Calculated properties

According to DFT-LDA, Ge in P2<sub>1</sub>/m, no. 11 has a density of states within about 0.2 eV of the Fermi level of 0.029 states/eV per atom.